Computed values

KCuThSeS2 (Cmcm, orthorhombic)
functional: r²SCAN+rVV10 shifted to the HSE06 gap
direct-transition absorption onset at α = 1 × 10⁴ cm⁻¹: 3.23 eV
computed onset–gap separation (E_onset − E_gap): 0.47 eV
direct-transition absorption onset at α = 10 × 10⁴ cm⁻¹: 3.73 eV
absorption coefficient at 589 nm from direct transitions: 0.00 per μm
ideal solar conversion efficiency of a 0.5 micron thick PV cell without phonon-assisted absorption: 2.5 %

CaMgNbO4F (C2/c, monoclinic)
functional: r²SCAN shifted to the HSE06 gap
direct-transition absorption onset at α = 1 × 10⁴ cm⁻¹: 6.60 eV
computed onset–gap separation (E_onset − E_gap): 0.25 eV
direct-transition absorption onset at α = 10 × 10⁴ cm⁻¹: 6.79 eV
absorption coefficient at 589 nm from direct transitions: 0.00 per μm
ideal solar conversion efficiency of a 0.5 micron thick PV cell without phonon-assisted absorption: 0.0 %

Na2PaBr6 (P-31c, trigonal)
functional: r²SCAN+rVV10 shifted to the HSE06 gap
direct-transition absorption onset at α = 1 × 10⁴ cm⁻¹: 4.60 eV
computed onset–gap separation (E_onset − E_gap): 1.22 eV
direct-transition absorption onset at α = 10 × 10⁴ cm⁻¹: 4.86 eV
absorption coefficient at 589 nm from direct transitions: 0.00 per μm
ideal solar conversion efficiency of a 0.5 micron thick PV cell without phonon-assisted absorption: 0.2 %

TlScIn2Br6 (R-3, rhombohedral)
functional: r²SCAN+rVV10 shifted to the HSE06 gap
direct-transition absorption onset at α = 1 × 10⁴ cm⁻¹: 3.31 eV
computed onset–gap separation (E_onset − E_gap): 0.07 eV
direct-transition absorption onset at α = 10 × 10⁴ cm⁻¹: 3.53 eV
absorption coefficient at 589 nm from direct transitions: 0.00 per μm
ideal solar conversion efficiency of a 0.5 micron thick PV cell without phonon-assisted absorption: 2.2 %

Y3Ga5ZrO14 (P321, trigonal)
functional: r²SCAN shifted to the HSE06 gap
direct-transition absorption onset at α = 1 × 10⁴ cm⁻¹: 5.59 eV
computed onset–gap separation (E_onset − E_gap): 0.06 eV
direct-transition absorption onset at α = 10 × 10⁴ cm⁻¹: 6.23 eV
absorption coefficient at 589 nm from direct transitions: 0.00 per μm
ideal solar conversion efficiency of a 0.5 micron thick PV cell without phonon-assisted absorption: 0.0 %

C5H3NO5 (C2/c, monoclinic)
functional: r²SCAN+rVV10 shifted to the HSE06 gap
direct-transition absorption onset at α = 1 × 10⁴ cm⁻¹: 3.30 eV
computed onset–gap separation (E_onset − E_gap): 0.00 eV
direct-transition absorption onset at α = 10 × 10⁴ cm⁻¹: 3.32 eV
absorption coefficient at 589 nm from direct transitions: 0.00 per μm
ideal solar conversion efficiency of a 0.5 micron thick PV cell without phonon-assisted absorption: 2.3 %

BaTbIO6 (P312)
functional: r²SCAN shifted to the HSE06 gap
remark: 4f levels left out
direct-transition absorption onset at α = 1 × 10⁴ cm⁻¹: 4.94 eV
computed onset–gap separation (E_onset − E_gap): 0.86 eV
direct-transition absorption onset at α = 10 × 10⁴ cm⁻¹: 5.35 eV
absorption coefficient at 589 nm from direct transitions: 0.00 per μm
ideal solar conversion efficiency of a 0.5 micron thick PV cell without phonon-assisted absorption: 0.0 %

SrCu(SeO3)2 (C2/c, monoclinic)
functional: r²SCAN shifted to the HSE06 gap
direct-transition absorption onset at α = 1 × 10⁴ cm⁻¹: 4.05 eV
computed onset–gap separation (E_onset − E_gap): 0.02 eV
direct-transition absorption onset at α = 10 × 10⁴ cm⁻¹: 4.05 eV
absorption coefficient at 589 nm from direct transitions: 0.00 per μm
ideal solar conversion efficiency of a 0.5 micron thick PV cell without phonon-assisted absorption: 0.0 %

Eu(BH4)2 (Fdd2, orthorhombic)
functional: r²SCAN shifted to the HSE06 gap
direct-transition absorption onset at α = 1 × 10⁴ cm⁻¹: 3.05 eV
computed onset–gap separation (E_onset − E_gap): 0.13 eV
direct-transition absorption onset at α = 10 × 10⁴ cm⁻¹: 3.49 eV
absorption coefficient at 589 nm from direct transitions: 0.00 per μm
ideal solar conversion efficiency of a 0.5 micron thick PV cell without phonon-assisted absorption: 3.8 %

C4H4Li2O6 (P21/c, monoclinic)
functional: r²SCAN+rVV10 shifted to the HSE06 gap
direct-transition absorption onset at α = 1 × 10⁴ cm⁻¹: 5.98 eV
computed onset–gap separation (E_onset − E_gap): 0.27 eV
direct-transition absorption onset at α = 10 × 10⁴ cm⁻¹: 7.16 eV
absorption coefficient at 589 nm from direct transitions: 0.00 per μm
ideal solar conversion efficiency of a 0.5 micron thick PV cell without phonon-assisted absorption: 0.0 %

FrKF4 (C2/c, monoclinic)
functional: r²SCAN shifted to the HSE06 gap
direct-transition absorption onset at α = 1 × 10⁴ cm⁻¹: 4.34 eV
computed onset–gap separation (E_onset − E_gap): 0.00 eV
direct-transition absorption onset at α = 10 × 10⁴ cm⁻¹: 4.39 eV
absorption coefficient at 589 nm from direct transitions: 0.00 per μm
ideal solar conversion efficiency of a 0.5 micron thick PV cell without phonon-assisted absorption: 0.0 %

Al2GeO4 (Ama2, orthorhombic)
functional: r²SCAN shifted to the HSE06 gap
direct-transition absorption onset at α = 1 × 10⁴ cm⁻¹: 5.43 eV
computed onset–gap separation (E_onset − E_gap): 0.11 eV
direct-transition absorption onset at α = 10 × 10⁴ cm⁻¹: 5.54 eV
absorption coefficient at 589 nm from direct transitions: 0.00 per μm
ideal solar conversion efficiency of a 0.5 micron thick PV cell without phonon-assisted absorption: 0.0 %

MgPSe2S (C2/m, monoclinic)
functional: r²SCAN+rVV10 shifted to the HSE06 gap
direct-transition absorption onset at α = 1 × 10⁴ cm⁻¹: 3.62 eV
computed onset–gap separation (E_onset − E_gap): 0.48 eV
direct-transition absorption onset at α = 10 × 10⁴ cm⁻¹: 4.04 eV
absorption coefficient at 589 nm from direct transitions: 0.00 per μm
ideal solar conversion efficiency of a 0.5 micron thick PV cell without phonon-assisted absorption: 1.2 %

K2(H6TeO6)(SeO4) (C2/c, monoclinic)
functional: r²SCAN shifted to the HSE06 gap
direct-transition absorption onset at α = 1 × 10⁴ cm⁻¹: 6.06 eV
computed onset–gap separation (E_onset − E_gap): 0.35 eV
direct-transition absorption onset at α = 10 × 10⁴ cm⁻¹: 6.87 eV
absorption coefficient at 589 nm from direct transitions: 0.00 per μm
ideal solar conversion efficiency of a 0.5 micron thick PV cell without phonon-assisted absorption: 0.0 %

K2LaCl5 (Pnma, orthorhombic)
functional: r²SCAN+rVV10 shifted to the HSE06 gap
direct-transition absorption onset at α = 1 × 10⁴ cm⁻¹: 6.39 eV
computed onset–gap separation (E_onset − E_gap): 0.12 eV
direct-transition absorption onset at α = 10 × 10⁴ cm⁻¹: 6.54 eV
absorption coefficient at 589 nm from direct transitions: 0.00 per μm
ideal solar conversion efficiency of a 0.5 micron thick PV cell without phonon-assisted absorption: 0.0 %

Sr2IF3 (C2/m)
functional: r²SCAN shifted to the HSE06 gap
direct-transition absorption onset at α = 1 × 10⁴ cm⁻¹: 5.36 eV
computed onset–gap separation (E_onset − E_gap): 0.21 eV
direct-transition absorption onset at α = 10 × 10⁴ cm⁻¹: 5.77 eV
absorption coefficient at 589 nm from direct transitions: 0.00 per μm
ideal solar conversion efficiency of a 0.5 micron thick PV cell without phonon-assisted absorption: 0.0 %

CsAc(SeO4)2 (P-3)
functional: r²SCAN shifted to the HSE06 gap
direct-transition absorption onset at α = 1 × 10⁴ cm⁻¹: 6.75 eV
computed onset–gap separation (E_onset − E_gap): 0.77 eV
direct-transition absorption onset at α = 10 × 10⁴ cm⁻¹: 7.15 eV
absorption coefficient at 589 nm from direct transitions: 0.00 per μm
ideal solar conversion efficiency of a 0.5 micron thick PV cell without phonon-assisted absorption: 0.0 %

BaCrTeO6 (C2, monoclinic)
functional: r²SCAN shifted to the HSE06 gap
direct-transition absorption onset at α = 1 × 10⁴ cm⁻¹: 2.91 eV
computed onset–gap separation (E_onset − E_gap): 0.02 eV
direct-transition absorption onset at α = 10 × 10⁴ cm⁻¹: 4.36 eV
absorption coefficient at 589 nm from direct transitions: 0.00 per μm
ideal solar conversion efficiency of a 0.5 micron thick PV cell without phonon-assisted absorption: 3.9 %

Ag2PbSnBr6 (R-3, rhombohedral)
functional: r²SCAN+rVV10 shifted to the HSE06 gap
direct-transition absorption onset at α = 1 × 10⁴ cm⁻¹: 2.90 eV
computed onset–gap separation (E_onset − E_gap): 0.21 eV
direct-transition absorption onset at α = 10 × 10⁴ cm⁻¹: 3.03 eV
absorption coefficient at 589 nm from direct transitions: 0.00 per μm
ideal solar conversion efficiency of a 0.5 micron thick PV cell without phonon-assisted absorption: 5.4 %

C12H11NO2S (P-1)
functional: r²SCAN+rVV10 shifted to the HSE06 gap
direct-transition absorption onset at α = 1 × 10⁴ cm⁻¹: 3.26 eV
computed onset–gap separation (E_onset − E_gap): 0.10 eV
direct-transition absorption onset at α = 10 × 10⁴ cm⁻¹: 3.39 eV
absorption coefficient at 589 nm from direct transitions: 0.00 per μm
ideal solar conversion efficiency of a 0.5 micron thick PV cell without phonon-assisted absorption: 2.2 %

Fr4Ca3Cl10 (I4/mmm, tetragonal)
functional: r²SCAN+rVV10 shifted to the HSE06 gap
direct-transition absorption onset at α = 1 × 10⁴ cm⁻¹: 6.47 eV
computed onset–gap separation (E_onset − E_gap): 0.13 eV
direct-transition absorption onset at α = 10 × 10⁴ cm⁻¹: 7.23 eV
absorption coefficient at 589 nm from direct transitions: 0.00 per μm
ideal solar conversion efficiency of a 0.5 micron thick PV cell without phonon-assisted absorption: 0.0 %

NaAu(CN3S2)2·3H2O (P-1, triclinic)
functional: r²SCAN+rVV10 shifted to the HSE06 gap
direct-transition absorption onset at α = 1 × 10⁴ cm⁻¹: 3.28 eV
computed onset–gap separation (E_onset − E_gap): 0.46 eV
direct-transition absorption onset at α = 10 × 10⁴ cm⁻¹: 3.47 eV
absorption coefficient at 589 nm from direct transitions: 0.00 per μm
ideal solar conversion efficiency of a 0.5 micron thick PV cell without phonon-assisted absorption: 2.0 %

La2Bi4O9 (P-3c1)
functional: r²SCAN shifted to the HSE06 gap
direct-transition absorption onset at α = 1 × 10⁴ cm⁻¹: 3.80 eV
computed onset–gap separation (E_onset − E_gap): 0.76 eV
direct-transition absorption onset at α = 10 × 10⁴ cm⁻¹: 4.19 eV
absorption coefficient at 589 nm from direct transitions: 0.00 per μm
ideal solar conversion efficiency of a 0.5 micron thick PV cell without phonon-assisted absorption: 0.4 %

EuO2 (C2/m, monoclinic)
functional: r²SCAN shifted to the HSE06 gap
direct-transition absorption onset at α = 1 × 10⁴ cm⁻¹: 3.35 eV
computed onset–gap separation (E_onset − E_gap): 0.01 eV
direct-transition absorption onset at α = 10 × 10⁴ cm⁻¹: 3.62 eV
absorption coefficient at 589 nm from direct transitions: 0.00 per μm
ideal solar conversion efficiency of a 0.5 micron thick PV cell without phonon-assisted absorption: 2.0 %

Pu2O(PO4)2 (Cmce, orthorhombic)
functional: r²SCAN shifted to the HSE06 gap
direct-transition absorption onset at α = 1 × 10⁴ cm⁻¹: 3.10 eV
computed onset–gap separation (E_onset − E_gap): 0.01 eV
direct-transition absorption onset at α = 10 × 10⁴ cm⁻¹: 3.17 eV
absorption coefficient at 589 nm from direct transitions: 0.00 per μm
ideal solar conversion efficiency of a 0.5 micron thick PV cell without phonon-assisted absorption: 3.5 %

K2LiReO4 (I-4, tetragonal)
functional: r²SCAN shifted to the HSE06 gap
direct-transition absorption onset at α = 1 × 10⁴ cm⁻¹: 3.06 eV
computed onset–gap separation (E_onset − E_gap): 0.10 eV
direct-transition absorption onset at α = 10 × 10⁴ cm⁻¹: 3.10 eV
absorption coefficient at 589 nm from direct transitions: 0.00 per μm
ideal solar conversion efficiency of a 0.5 micron thick PV cell without phonon-assisted absorption: 3.3 %

B-type Ho2Si2O7
functional: r²SCAN shifted to the HSE06 gap
remark: 4f levels left out
direct-transition absorption onset at α = 1 × 10⁴ cm⁻¹: 7.05 eV
computed onset–gap separation (E_onset − E_gap): 0.57 eV
direct-transition absorption onset at α = 10 × 10⁴ cm⁻¹: 7.72 eV
absorption coefficient at 589 nm from direct transitions: 0.00 per μm
ideal solar conversion efficiency of a 0.5 micron thick PV cell without phonon-assisted absorption: 0.0 %

C7H14MnO12 (P-1, triclinic)
functional: r²SCAN+U+rVV10 shifted to the HSE06 gap
direct-transition absorption onset at α = 1 × 10⁴ cm⁻¹: 3.10 eV
computed onset–gap separation (E_onset − E_gap): 0.01 eV
direct-transition absorption onset at α = 10 × 10⁴ cm⁻¹: 4.60 eV
absorption coefficient at 589 nm from direct transitions: 0.00 per μm
ideal solar conversion efficiency of a 0.5 micron thick PV cell without phonon-assisted absorption: 2.6 %

BiBO3 (P21/c, monoclinic)
functional: r²SCAN shifted to the HSE06 gap + SOC
direct-transition absorption onset at α = 1 × 10⁴ cm⁻¹: 4.05 eV
computed onset–gap separation (E_onset − E_gap): 0.08 eV
direct-transition absorption onset at α = 10 × 10⁴ cm⁻¹: 4.35 eV
absorption coefficient at 589 nm from direct transitions: 0.00 per μm
ideal solar conversion efficiency of a 0.5 micron thick PV cell without phonon-assisted absorption: 0.0 %

Na4ThSe4 (C2/m, monoclinic)
functional: r²SCAN+rVV10 shifted to the HSE06 gap
direct-transition absorption onset at α = 1 × 10⁴ cm⁻¹: 3.07 eV
computed onset–gap separation (E_onset − E_gap): 0.16 eV
direct-transition absorption onset at α = 10 × 10⁴ cm⁻¹: 3.67 eV
absorption coefficient at 589 nm from direct transitions: 0.00 per μm
ideal solar conversion efficiency of a 0.5 micron thick PV cell without phonon-assisted absorption: 3.7 %

Ca2MgTeO6 (C2/m, monoclinic)
functional: r²SCAN shifted to the HSE06 gap
direct-transition absorption onset at α = 1 × 10⁴ cm⁻¹: 5.58 eV
computed onset–gap separation (E_onset − E_gap): 0.55 eV
direct-transition absorption onset at α = 10 × 10⁴ cm⁻¹: 5.98 eV
absorption coefficient at 589 nm from direct transitions: 0.00 per μm
ideal solar conversion efficiency of a 0.5 micron thick PV cell without phonon-assisted absorption: 0.0 %

C2H6AlBr3Te (Pbcm)
functional: r²SCAN+rVV10 shifted to the HSE06 gap
direct-transition absorption onset at α = 1 × 10⁴ cm⁻¹: 4.80 eV
computed onset–gap separation (E_onset − E_gap): 0.19 eV
direct-transition absorption onset at α = 10 × 10⁴ cm⁻¹: 5.54 eV
absorption coefficient at 589 nm from direct transitions: 0.00 per μm
ideal solar conversion efficiency of a 0.5 micron thick PV cell without phonon-assisted absorption: 0.0 %